Calculated properties

According to PET-MAD-S 1.6 (machine-learned potential), GaAl₁₁ (space group No. 38) has a heat of formation of 0.04 eV/atom.

At the GGA-PBE level, Li₈GeO₆ (space group No. 148) (+1.6% biaxial strain in the (0001) plane) shows a CBM effective mass of 0.65 m_e.

At the r2SCAN meta-GGA level, BaSrHfZrO6 (space group P2/m) shows a cell parameter a of 5.859 Å, a lattice constant b of 4.177 Å, a lattice parameter c of 5.862 Å, a crystallographic density D_x of 6.837 g/cc, an average nearest-neighbour interatomic distance of 2.219 Å and an angle β between the conventional lattice vectors a and c of 90.33 deg.

According to LAK, Pb₅CdTe₆ (space group No. 12) has a CBM effective mass of 0.18 m_e.